Computed values

formula & symmetry & functional & result \\
\hline
orthorhombic Mn1 O8 Sb1 V2 & No. 65 & r²SCAN+U & size of the spin moment per manganese atom with spin-orbit interaction included 3.37 Bohr magnetons; size of the spin moment per vanadium atom with spin-orbit interaction included 0.90 Bohr magnetons; net spin magnetisation including spin-orbit coupling 6.00 μB per formula unit \\
rhombohedral La2 Mg1 O6 V1 & No. 148 & r²SCAN+U & pressure coefficient of the band gap dE_g/dP -2.0 meV/GPa; theoretical slope of E_g versus the natural logarithm of volume 0.34 eV; theoretical logarithmic volume derivative of the minimum direct bandgap -0.01 eV; log-log slope of magnetic moment versus volume 0.27; modulus of hydrostatic compression 168 GPa \\